Relaxed structures from a DFT study of these cases:
- a Ga dangling bond (backed by three N) with added SH near the interface of HfO2 on GaN(0001)
- a Ga dangling bond (backed by three N) near the interface of HfO2 on GaN(0001)

They can include metastable forms and reference structures, such as a clean host or a free molecule. Learned potentials proposed many of the starting structures, and made any amorphous part.

A periodic cell (Ga75H4Hf36N75O73S), relaxed in r2SCAN:
264
Lattice="11.4785 0 0 -0.4415 11.47 0 0.3635 -0.1144 23.3649" pbc="T T T"
N 6.728 0.421 0.091
N 8.931 2.603 0.073
N 5.773 3.385 0.081
N 4.889 6.386 0.129
N 10.266 7.872 0.093
N 1.003 10.262 0.108
N 0.585 1.609 0.158
N 2.57 3.987 0.15
N 10.969 4.729 0.166
N 1.852 7.041 0.156
N 7.011 8.633 0.202
N 4.171 9.348 0.208
N 3.664 0.989 0.33
N 8.013 5.637 0.266
N 9.338 10.934 0.318
Ga 4.368 4.576 0.731
Ga 0.566 8.438 0.696
Ga 8.832 9.077 0.704
Ga 2.804 10.601 0.747
Ga 8.489 0.847 0.788
Ga 10.72 2.916 0.8
Ga 7.543 3.792 0.781
Ga 1.258 5.281 0.805
Ga 9.836 6.118 0.828
Ga 5.85 10.078 0.833
Ga 5.391 1.629 0.857
Ga 2.255 2.212 0.902
Ga 6.638 6.86 0.944
Ga 3.557 7.613 0.901
Ga -0.325 11.397 0.969
N 4.451 4.577 2.727
N 0.521 8.396 2.705
N 8.892 9.137 2.713
N 2.741 10.671 2.745
N 8.476 0.762 2.751
N 5.383 1.54 2.791
N 2.276 2.256 2.833
N 10.682 3.001 2.778
N 7.579 3.816 2.752
N 1.361 5.323 2.769
N 9.781 6.105 2.782
N 6.671 6.856 2.847
N 3.586 7.624 2.825
N 5.834 9.974 2.79
N -0.366 11.42 2.868
Ga 6.718 0.273 3.416
Ga 3.617 0.977 3.403
Ga 8.909 2.536 3.402
Ga 5.801 3.334 3.389
Ga 2.7 4.062 3.399
Ga 11.088 4.8 3.403
Ga 8.025 5.588 3.425
Ga 4.895 6.335 3.428
Ga 1.802 7.108 3.399
Ga 10.233 7.898 3.376
Ga 7.142 8.667 3.401
Ga 4.065 9.422 3.397
Ga 0.991 10.143 3.41
Ga 9.319 10.911 3.4
Ga 0.509 1.75 3.455
N 5.812 3.305 5.345
N 6.711 0.236 5.361
N 3.612 0.985 5.354
N 0.507 1.758 5.395
N 8.909 2.525 5.366
N 2.714 4.061 5.36
N 11.1 4.813 5.369
N 8.02 5.589 5.376
N 4.919 6.35 5.373
N 1.824 7.108 5.363
N 10.226 7.882 5.351
N 7.142 8.645 5.362
N 4.056 9.401 5.356
N 0.965 10.156 5.369
N 9.336 10.921 5.359
Ga 8.472 0.736 5.997
Ga 5.382 1.508 5.962
Ga 2.286 2.265 5.975
Ga 10.669 3.038 6.024
Ga 7.582 3.8 5.987
Ga 4.483 4.569 5.986
Ga 1.385 5.327 6.002
Ga 9.789 6.099 5.999
Ga 6.686 6.866 5.997
Ga 3.592 7.624 5.996
Ga 0.506 8.378 6.007
Ga 8.902 9.145 6.013
Ga 5.818 9.917 5.989
Ga 2.733 10.67 5.988
Ga 11.107 11.433 5.984
N 11.551 -0.024 7.939
N 5.395 1.486 7.901
N 2.292 2.262 7.922
N 7.592 3.792 7.938
N 4.498 4.566 7.93
N 5.812 9.903 7.94
N 2.729 10.666 7.935
N 8.478 0.72 7.952
N 10.684 3.04 7.997
N 1.392 5.324 7.972
N 9.785 6.088 7.965
N 6.681 6.864 7.958
N 3.591 7.617 7.96
N 0.501 8.373 7.967
N 8.904 9.146 7.979
Ga 3.63 0.99 8.527
Ga 5.813 3.267 8.525
Ga 2.74 4.04 8.545
Ga 6.703 0.208 8.57
Ga 0.544 1.745 8.585
Ga 8.904 2.502 8.569
Ga 11.108 4.837 8.633
Ga 8.007 5.587 8.573
Ga 4.915 6.345 8.598
Ga 1.832 7.11 8.604
Ga 10.215 7.861 8.621
Ga 7.127 8.646 8.611
Ga 4.054 9.4 8.59
Ga 0.954 10.173 8.552
Ga 9.366 10.93 8.609
N 3.655 0.99 10.449
N 5.818 3.243 10.449
N 6.716 0.187 10.512
N 8.908 2.483 10.536
N 2.778 4.024 10.482
N 7.979 5.577 10.519
N 4.044 9.403 10.548
N 0.949 10.182 10.487
N 0.576 1.753 10.561
N 11.12 4.846 10.644
N 4.889 6.343 10.568
N 1.812 7.104 10.588
N 10.209 7.848 10.589
N 7.119 8.654 10.572
N 9.39 10.935 10.584
Ga 7.552 3.773 11.039
Ga 5.41 1.478 11.139
Ga 2.387 2.252 11.119
Ga 10.686 3.021 11.068
Ga 4.538 4.514 11.136
Ga 1.486 5.264 11.143
Ga 0.489 8.435 11.117
Ga 2.72 10.704 11.081
Ga 11.604 -0.03 11.232
Ga 8.45 0.68 11.152
Ga 6.672 6.872 11.165
Ga 3.577 7.645 11.196
Ga 8.891 9.143 11.191
Ga 9.702 6.084 11.296
Ga 5.784 9.93 11.261
O 5.397 1.244 12.936
O 10.619 2.804 12.922
O 7.493 3.649 12.895
O 2.098 5.26 12.947
O 2.512 11.007 12.863
O 2.52 2.347 13
O 4.832 4.226 12.959
O 6.42 6.895 13.011
O 0.657 8.631 12.984
O 0.329 0.046 13.116
O 8.304 0.683 13.056
O 9.2 6.103 13.054
O 3.387 7.857 13.081
O 5.691 9.884 13.113
S 8.912 9.247 13.448
H 9.931 10.13 13.484
Hf 8.826 2.498 13.898
Hf 1.534 7.032 13.887
Hf 0.717 1.907 13.96
Hf 6.508 5.079 14.115
Hf 3.98 0.781 14.155
Hf 5.103 7.996 14.222
Hf 3.39 4.345 14.367
Hf 1.272 10.171 14.364
O 4.733 6.013 14.643
O 11.416 5.993 14.642
Hf 6.963 11.005 14.552
O 8.843 4.159 15.03
Hf 9.41 6.25 14.998
O 1.485 3.404 15.127
O 6.628 9.018 15.13
O 3.143 10.407 15.149
O 1.924 0.799 15.156
O 10.474 1.845 15.348
O 4.023 2.488 15.417
O 2.412 5.92 15.411
O 7.798 1.75 15.544
O 1.424 8.289 15.473
O 5.644 0.334 15.55
O 7.417 6.371 15.619
O 6.015 4.082 15.791
O 11.324 10.197 15.79
O 8.508 10.719 15.957
O 4.239 8.323 16.183
Hf 0.677 4.912 16.269
O 9.687 7.941 16.316
Hf 10.686 0.191 16.698
Hf 6.045 2.18 16.711
Hf 7.777 8.791 16.731
O 9.971 5.271 16.783
Hf 2.554 2.136 16.947
Hf 9.32 3.144 16.876
Hf 4.244 10.335 16.864
Hf 2.944 7.055 17.062
O 2.445 4.255 17.244
Hf -0.001 8.594 17.181
O 4.588 5.798 17.344
O 6.24 10.11 17.268
Hf 6.614 5.453 17.451
O 0.729 6.551 17.466
O 0.86 1.249 17.569
O 7.514 3.45 17.612
O 11.324 3.628 17.584
O 3.554 0.445 17.679
O 2.055 8.856 17.902
O 9.786 1.471 18.032
O 6.826 7.482 17.992
O 4.353 2.722 18.131
O 10.661 10.224 18.191
O 6.161 0.917 18.377
O 8.242 9.52 18.702
Hf 3.735 4.603 18.826
Hf 10.382 5.642 18.784
O 8.416 5.815 18.75
O 4.408 9.952 18.922
O 2.987 6.611 19.127
O 10.549 7.657 19.111
Hf 11.523 2.33 19.199
Hf 6.436 10.547 19.228
O 5.799 4.78 19.259
O 1.978 3.101 19.415
Hf 4.375 0.991 19.631
O 10.073 3.788 19.635
Hf 2.856 8.933 19.742
Hf 7.927 7.541 19.779
Hf 9.688 10.47 19.956
O 11.456 0.574 20.268
O 8.413 0.168 20.446
O 2.403 10.736 20.398
O 6.476 8.903 20.475
O 5.545 2.445 20.725
O 5.777 0.019 20.804
O 1.4 7.959 20.892
O 3.825 4.672 20.979
O 1.197 5.223 21.039
O 9.932 5.966 21.031
O 9.083 8.729 21.006
O 4.035 7.926 21.092
O 2.898 1.543 21.211
Hf 6.105 4.36 21.167
O 6.861 6.42 21.182
O 11.191 9.871 21.244
O 11.568 2.832 21.319
O 7.92 3.43 21.261
Hf 10.885 7.808 21.288
Hf 2.653 6.435 21.442
Hf 7.139 1.344 21.516
Hf 2.026 3.376 21.504
Hf 1.447 -0.029 21.603
Hf 9.956 3.988 21.663
Hf 5.773 8.01 22.08
H 8.258 5.763 22.642
H 3.99 0.99 22.678
H 9.796 10.826 22.67

A periodic cell (Ga75H4Hf36N75O73S), relaxed in r2SCAN:
264
Lattice="11.4785 0 0 -0.4415 11.47 0 0.3635 -0.1144 23.3649" pbc="T T T"
N 6.718 0.413 0.091
N 8.94 2.592 0.07
N 5.777 3.361 0.075
N 2.562 3.967 0.111
N 10.973 4.72 0.142
N 4.888 6.368 0.113
N 1.834 7.02 0.129
N 10.249 7.866 0.1
N 0.994 10.247 0.11
N 0.565 1.579 0.176
N 6.996 8.627 0.206
N 4.162 9.337 0.213
N 8.008 5.629 0.267
N 9.326 10.918 0.326
N 3.665 0.969 0.358
Ga 4.367 4.556 0.714
Ga 0.556 8.423 0.694
Ga 8.814 9.068 0.716
Ga 8.482 0.837 0.784
Ga 10.726 2.904 0.802
Ga 7.544 3.78 0.775
Ga 1.259 5.259 0.789
Ga 9.833 6.104 0.822
Ga 5.839 10.071 0.838
Ga 2.795 10.586 0.758
Ga 5.388 1.614 0.872
Ga 2.242 2.193 0.887
Ga 6.628 6.851 0.939
Ga 3.547 7.594 0.882
Ga -0.339 11.375 0.984
N 7.574 3.808 2.748
N 4.443 4.566 2.713
N 0.514 8.386 2.702
N 8.882 9.129 2.72
N 8.469 0.756 2.751
N 5.377 1.533 2.802
N 2.267 2.249 2.824
N 10.676 2.996 2.777
N 1.357 5.311 2.755
N 9.776 6.095 2.776
N 6.663 6.848 2.844
N 3.576 7.612 2.811
N 5.825 9.968 2.794
N 2.729 10.66 2.753
N -0.376 11.408 2.88
Ga 6.711 0.266 3.422
Ga 3.607 0.971 3.401
Ga 8.902 2.53 3.401
Ga 5.795 3.329 3.388
Ga 2.694 4.052 3.394
Ga 11.085 4.794 3.401
Ga 8.019 5.581 3.42
Ga 4.885 6.326 3.42
Ga 1.796 7.097 3.392
Ga 10.225 7.889 3.374
Ga 7.13 8.658 3.404
Ga 4.056 9.41 3.396
Ga 0.983 10.132 3.417
Ga 9.308 10.904 3.406
Ga 0.503 1.742 3.453
N 5.805 3.305 5.344
N 10.218 7.879 5.349
N 6.703 0.234 5.365
N 3.602 0.983 5.353
N 0.5 1.756 5.394
N 8.901 2.524 5.366
N 2.707 4.058 5.356
N 11.094 4.811 5.366
N 8.013 5.587 5.372
N 4.909 6.347 5.367
N 1.815 7.105 5.358
N 7.133 8.642 5.363
N 4.047 9.398 5.356
N 0.956 10.152 5.373
N 9.326 10.92 5.363
Ga 8.463 0.736 6.002
Ga 5.372 1.507 5.962
Ga 2.278 2.264 5.976
Ga 10.662 3.037 6.023
Ga 7.574 3.8 5.987
Ga 4.475 4.567 5.985
Ga 1.378 5.325 6.001
Ga 9.781 6.097 5.998
Ga 6.677 6.863 5.995
Ga 3.583 7.622 5.993
Ga 0.498 8.375 6.008
Ga 8.894 9.143 6.013
Ga 5.808 9.915 5.99
Ga 2.725 10.669 5.989
Ga 11.099 11.431 5.985
N 11.543 -0.019 7.941
N 5.384 1.491 7.903
N 2.283 2.266 7.922
N 7.584 3.796 7.938
N 4.489 4.569 7.93
N 5.802 9.908 7.941
N 2.72 10.672 7.938
N 8.468 0.725 7.956
N 10.675 3.043 7.996
N 1.383 5.328 7.97
N 9.776 6.092 7.964
N 6.673 6.867 7.957
N 3.581 7.622 7.958
N 0.493 8.377 7.968
N 8.896 9.149 7.979
Ga 3.62 0.996 8.534
Ga 5.806 3.271 8.527
Ga 2.73 4.044 8.545
Ga 6.691 0.214 8.572
Ga 0.536 1.75 8.587
Ga 8.896 2.508 8.571
Ga 11.098 4.841 8.632
Ga 7.999 5.591 8.575
Ga 4.905 6.35 8.595
Ga 1.823 7.114 8.604
Ga 10.207 7.865 8.622
Ga 7.118 8.651 8.608
Ga 4.043 9.405 8.591
Ga 0.945 10.178 8.557
Ga 9.357 10.935 8.61
N 6.703 0.199 10.516
N 3.643 1.004 10.458
N 8.899 2.494 10.537
N 5.812 3.251 10.452
N 2.766 4.035 10.483
N 7.971 5.588 10.522
N 4.032 9.413 10.549
N 0.94 10.194 10.493
N 0.569 1.764 10.563
N 11.109 4.854 10.643
N 4.879 6.354 10.565
N 1.801 7.113 10.588
N 10.199 7.857 10.59
N 7.11 8.666 10.568
N 9.383 10.945 10.583
Ga 7.545 3.784 11.044
Ga 8.441 0.69 11.148
Ga 2.375 2.266 11.131
Ga 10.678 3.029 11.075
Ga 4.528 4.524 11.127
Ga 1.471 5.276 11.142
Ga 0.478 8.446 11.122
Ga 2.711 10.717 11.09
Ga 11.594 -0.016 11.239
Ga 5.398 1.488 11.152
Ga 6.662 6.885 11.159
Ga 3.566 7.654 11.195
Ga 8.882 9.155 11.19
Ga 9.695 6.095 11.299
Ga 5.773 9.94 11.258
O 10.614 2.814 12.927
O 7.493 3.675 12.905
O 2.501 11.033 12.871
O 8.29 0.7 13.048
O 5.372 1.265 12.952
O 2.503 2.392 13.019
O 4.815 4.235 12.95
O 2.068 5.27 12.95
O 6.411 6.923 13.004
O 0.645 8.643 12.99
O 0.316 0.072 13.122
O 9.211 6.121 13.062
O 3.373 7.873 13.079
O 5.672 9.902 13.11
S 8.9 9.273 13.443
H 9.913 10.164 13.473
Hf 8.818 2.51 13.903
Hf 1.525 7.048 13.894
Hf 0.705 1.929 13.99
Hf 6.478 5.105 14.1
Hf 3.951 0.813 14.182
Hf 5.094 8.024 14.215
Hf 3.365 4.35 14.349
Hf 1.261 10.193 14.367
Hf 6.94 11.038 14.544
O 4.712 6.03 14.625
O 11.418 6.008 14.669
O 8.897 4.155 15.048
Hf 9.411 6.243 15.008
O 6.621 9.041 15.125
O 1.902 0.798 15.15
O 1.486 3.41 15.195
O 3.127 10.43 15.159
O 10.466 1.852 15.361
O 3.992 2.526 15.448
O 2.408 5.923 15.42
O 7.781 1.747 15.523
O 1.43 8.295 15.482
O 5.619 0.363 15.552
O 7.418 6.365 15.591
O 6.034 4.098 15.777
O 11.306 10.187 15.792
O 8.495 10.743 15.946
O 4.236 8.357 16.172
Hf 0.678 4.948 16.307
O 9.673 7.95 16.314
Hf 10.685 0.192 16.696
Hf 6.031 2.206 16.702
Hf 7.782 8.846 16.715
O 9.976 5.276 16.826
Hf 9.343 3.154 16.891
Hf 4.226 10.373 16.873
Hf 2.529 2.208 17.034
Hf 2.943 7.099 17.044
Hf -0.023 8.605 17.191
O 2.421 4.355 17.344
O 4.633 5.842 17.32
O 6.223 10.141 17.263
Hf 6.66 5.466 17.43
O 0.838 1.223 17.545
O 0.711 6.589 17.504
O 7.529 3.458 17.601
O 11.361 3.626 17.609
O 3.555 0.51 17.688
O 2.033 8.889 17.894
O 9.788 1.465 18.045
O 6.862 7.496 17.955
O 4.417 2.815 18.099
O 10.636 10.226 18.205
O 6.131 0.938 18.375
O 8.211 9.559 18.704
Hf 3.814 4.698 18.804
Hf 10.397 5.635 18.839
O 8.425 5.81 18.796
O 4.39 9.924 18.908
O 3.05 6.699 19.102
O 10.458 7.664 19.133
Hf 11.52 2.282 19.192
Hf 6.391 10.576 19.23
O 2.11 2.777 19.323
O 5.856 4.845 19.257
Hf 4.339 1.108 19.622
O 10.07 3.746 19.64
Hf 7.922 7.576 19.742
Hf 2.837 8.952 19.734
Hf 9.649 10.483 19.969
O 11.403 0.578 20.307
O 2.33 10.745 20.365
O 8.371 0.183 20.459
O 6.441 8.914 20.46
O 5.539 2.505 20.699
O 5.719 0.069 20.79
O 1.311 5.141 20.767
O 1.35 7.922 20.862
O 3.876 4.697 20.957
O 9.041 8.747 21.024
O 10.024 5.921 21.066
O 3.997 7.935 21.123
Hf 6.139 4.409 21.165
O 6.887 6.451 21.184
O 2.946 1.504 21.323
O 11.657 2.854 21.295
O 7.926 3.436 21.27
Hf 10.842 7.834 21.302
O 11.162 9.878 21.258
Hf 2.123 3.354 21.433
Hf 2.628 6.441 21.405
Hf 7.098 1.364 21.521
Hf 1.426 -0.03 21.625
Hf 9.983 3.947 21.666
Hf 5.767 8.016 22.07
H 8.267 5.752 22.641
H 3.987 0.961 22.705
H 9.793 10.805 22.68

A periodic cell (Ga75H4Hf36N75O73S), relaxed in HSE06:
264
Lattice="11.4785 0 0 -0.4415 11.47 0 0.3635 -0.1144 23.3649" pbc="T T T"
N 6.722 0.419 0.098
N 8.946 2.595 0.084
N 5.779 3.37 0.081
N 2.568 3.972 0.121
N 4.888 6.382 0.128
N 1.838 7.023 0.146
N 10.252 7.869 0.105
N 0.994 10.252 0.121
N 0.57 1.584 0.192
N 10.974 4.719 0.157
N 6.998 8.631 0.214
N 4.165 9.341 0.225
N 8.008 5.634 0.276
N 9.33 10.922 0.337
N 3.665 0.976 0.361
Ga 4.371 4.564 0.719
Ga 0.557 8.426 0.701
Ga 8.819 9.072 0.723
Ga 8.487 0.84 0.793
Ga 10.73 2.906 0.817
Ga 7.548 3.784 0.779
Ga 1.261 5.261 0.797
Ga 9.834 6.107 0.828
Ga 5.841 10.075 0.846
Ga 2.795 10.594 0.763
Ga 5.389 1.621 0.873
Ga 2.247 2.198 0.897
Ga 6.632 6.856 0.947
Ga 3.549 7.603 0.897
Ga -0.335 11.38 0.992
N 4.446 4.572 2.718
N 0.516 8.39 2.708
N 8.884 9.133 2.726
N 8.471 0.76 2.758
N 5.379 1.539 2.804
N 2.271 2.255 2.832
N 10.679 3 2.787
N 7.576 3.813 2.752
N 1.359 5.315 2.761
N 9.779 6.099 2.781
N 6.666 6.853 2.85
N 3.578 7.618 2.821
N 5.828 9.974 2.799
N 2.732 10.666 2.758
N -0.373 11.412 2.888
Ga 6.713 0.272 3.424
Ga 3.61 0.976 3.404
Ga 8.904 2.535 3.404
Ga 5.797 3.334 3.389
Ga 2.698 4.057 3.397
Ga 11.087 4.799 3.404
Ga 8.021 5.585 3.423
Ga 4.888 6.331 3.424
Ga 1.797 7.101 3.395
Ga 10.227 7.893 3.377
Ga 7.133 8.663 3.407
Ga 4.059 9.416 3.399
Ga 0.986 10.136 3.419
Ga 9.311 10.909 3.409
Ga 0.506 1.746 3.457
N 5.807 3.31 5.345
N 6.705 0.239 5.366
N 3.606 0.988 5.355
N 0.503 1.761 5.397
N 8.903 2.529 5.368
N 2.71 4.064 5.358
N 11.096 4.816 5.369
N 8.015 5.591 5.374
N 4.912 6.352 5.37
N 1.817 7.109 5.36
N 10.221 7.884 5.351
N 7.135 8.647 5.365
N 4.05 9.403 5.357
N 0.96 10.157 5.375
N 9.329 10.925 5.365
Ga 8.465 0.74 6
Ga 5.374 1.512 5.961
Ga 2.281 2.268 5.973
Ga 10.664 3.041 6.021
Ga 7.576 3.805 5.986
Ga 4.477 4.572 5.984
Ga 1.381 5.33 5.999
Ga 9.783 6.101 5.997
Ga 6.68 6.867 5.994
Ga 3.586 7.627 5.991
Ga 0.5 8.38 6.005
Ga 8.896 9.147 6.011
Ga 5.81 9.92 5.988
Ga 2.728 10.674 5.988
Ga 11.102 11.436 5.982
N 11.546 -0.015 7.936
N 5.386 1.496 7.901
N 2.285 2.271 7.919
N 7.586 3.802 7.937
N 4.492 4.573 7.928
N 5.804 9.912 7.938
N 2.723 10.677 7.936
N 8.469 0.731 7.953
N 10.676 3.047 7.993
N 1.385 5.333 7.967
N 9.778 6.097 7.961
N 6.676 6.871 7.954
N 3.584 7.627 7.955
N 0.495 8.383 7.964
N 8.898 9.154 7.975
Ga 3.622 1.001 8.528
Ga 5.809 3.275 8.524
Ga 2.732 4.049 8.537
Ga 6.693 0.218 8.566
Ga 0.539 1.754 8.578
Ga 8.897 2.514 8.565
Ga 11.1 4.845 8.625
Ga 8.002 5.596 8.571
Ga 4.908 6.355 8.588
Ga 1.826 7.119 8.596
Ga 10.21 7.872 8.615
Ga 7.12 8.655 8.601
Ga 4.046 9.41 8.586
Ga 0.949 10.183 8.55
Ga 9.36 10.94 8.601
N 5.816 3.255 10.449
N 6.705 0.201 10.508
N 3.643 1.009 10.451
N 8.899 2.499 10.532
N 2.766 4.04 10.474
N 7.975 5.593 10.518
N 4.034 9.418 10.544
N 0.944 10.198 10.485
N 0.571 1.769 10.552
N 11.11 4.857 10.633
N 4.881 6.357 10.557
N 1.804 7.118 10.578
N 10.204 7.867 10.58
N 7.112 8.668 10.561
N 9.386 10.953 10.572
Ga 7.548 3.79 11.042
Ga 8.442 0.694 11.136
Ga 5.399 1.49 11.143
Ga 2.375 2.272 11.12
Ga 10.681 3.032 11.061
Ga 4.528 4.528 11.113
Ga 1.471 5.282 11.126
Ga 0.483 8.451 11.112
Ga 2.713 10.722 11.083
Ga 11.598 -0.011 11.225
Ga 6.664 6.888 11.151
Ga 3.567 7.657 11.186
Ga 8.884 9.162 11.174
Ga 5.777 9.941 11.248
Ga 9.701 6.104 11.286
O 5.366 1.261 12.939
O 10.616 2.797 12.91
O 7.501 3.691 12.906
O 4.797 4.236 12.939
O 2.051 5.278 12.939
O 2.507 11.034 12.866
O 8.288 0.703 13.036
O 2.495 2.404 13.008
O 6.406 6.913 12.996
O 0.658 8.641 12.98
O 0.325 0.071 13.107
O 9.25 6.149 13.053
O 3.38 7.867 13.07
O 5.684 9.895 13.103
S 8.9 9.298 13.428
H 9.909 10.19 13.451
Hf 8.823 2.509 13.89
Hf 1.528 7.051 13.894
Hf 0.704 1.926 13.981
Hf 6.446 5.1 14.092
Hf 3.955 0.813 14.177
Hf 5.1 8.022 14.208
Hf 3.339 4.343 14.329
Hf 1.265 10.198 14.357
Hf 6.946 11.027 14.523
O 4.702 6.029 14.618
O 11.426 6.016 14.682
O 8.967 4.14 15.035
Hf 9.417 6.236 14.998
O 1.906 0.8 15.135
O 6.635 9.034 15.12
O 1.48 3.411 15.186
O 3.129 10.441 15.156
O 10.474 1.835 15.346
O 3.986 2.524 15.437
O 2.407 5.918 15.414
O 5.629 0.362 15.545
O 7.79 1.758 15.513
O 1.432 8.302 15.474
O 7.422 6.319 15.566
O 6.03 4.087 15.775
O 11.317 10.189 15.788
O 8.496 10.749 15.94
O 4.234 8.359 16.158
Hf 0.681 4.949 16.309
O 9.672 7.95 16.3
Hf 10.7 0.193 16.694
Hf 6.048 2.205 16.695
Hf 7.797 8.872 16.716
O 9.971 5.283 16.834
Hf 9.355 3.152 16.874
Hf 4.227 10.373 16.869
Hf 2.542 2.209 17.026
Hf 2.951 7.093 17.04
Hf -0.016 8.598 17.176
O 2.429 4.347 17.332
O 4.638 5.844 17.327
O 6.218 10.132 17.267
Hf 6.665 5.461 17.421
O 0.847 1.233 17.54
O 0.727 6.591 17.489
O 7.54 3.459 17.585
O 11.353 3.632 17.609
O 3.558 0.511 17.687
O 6.891 7.488 17.93
O 2.041 8.874 17.893
O 9.802 1.47 18.032
O 4.418 2.807 18.097
O 10.628 10.216 18.191
O 6.133 0.931 18.37
O 8.205 9.556 18.71
Hf 3.817 4.693 18.803
Hf 10.377 5.63 18.841
O 8.414 5.801 18.818
O 4.381 9.937 18.906
O 3.05 6.686 19.103
O 10.477 7.651 19.131
Hf 11.528 2.283 19.19
O 5.858 4.833 19.247
Hf 6.387 10.569 19.233
O 2.107 2.807 19.332
Hf 4.361 1.104 19.611
O 10.089 3.745 19.655
Hf 7.904 7.574 19.741
Hf 2.839 8.935 19.735
Hf 9.654 10.474 19.964
O 11.412 0.567 20.291
O 2.32 10.711 20.382
O 8.375 0.172 20.457
O 6.432 8.9 20.455
O 5.557 2.495 20.698
O 5.734 0.068 20.784
O 1.322 5.133 20.833
O 1.358 7.908 20.873
O 3.89 4.692 20.956
O 9.044 8.73 21.007
O 10.038 5.915 21.072
O 4 7.932 21.131
Hf 6.152 4.398 21.152
O 6.876 6.448 21.192
O 2.948 1.487 21.309
O 11.666 2.834 21.3
O 7.938 3.423 21.281
Hf 10.846 7.826 21.3
O 11.15 9.875 21.266
Hf 2.13 3.345 21.438
Hf 2.64 6.436 21.428
Hf 7.112 1.359 21.521
Hf 1.427 -0.038 21.621
Hf 10.004 3.941 21.677
Hf 5.766 8.014 22.082
H 3.978 0.968 22.71
H 8.268 5.755 22.652
H 9.802 10.805 22.694
